Calculated properties

According to ωB97M(2)//PBE0-D3(BJ), the gas-phase reaction cyclo[CH2CH2CH2CHCH] → cyclo[CH2CHCH2CHCH] + H (remark: not checked against measurements) has a reaction enthalpy at 298 K of 405.8 kJ/mol.

According to rev-vdW-DF2, Mo(111) with adsorbed OH has a net Bader charge on the adsorbate of -0.63 e, a work function change on adsorption (one adsorbate per 1.2 nm²) of -0.14 eV and a highest harmonic wavenumber of the adsorbate of 3618 cm-1.